DFT results

Ru (P6_3/mmc), substitutional-interstitial Al-O pair (Al on the Ru site), cell with 96 lattice sites, defect–defect distance 3.15 Å, 2 bridging host atoms, O 4-fold coordinated to Ru
functional: r2SCAN
V_rel(pair) − ΣV_rel(isolated defects): 0.0 Å^3
max. displacement of a matrix atom: 0.37 Å
net Bader charge of aluminum: 1.96 e
nearest Al–Ru separation: 2.64 Å
offset Δr(Al) from the lattice site: 0.04 Å
net Bader charge of oxygen: -0.96 e

substitutional Ga on the Ni site in amorphous Ni55W45, mean across local environments, one per site
functional: PBEsol on r2SCAN geometries
remark: not checked against measurements; a learned potential made the glass; some hops end in hardly any well; only 2 sites gave a value; sites were chosen for an easy hop of the host's atom
activation barrier for a jump into an adjacent vacant Ni site: 0.88 eV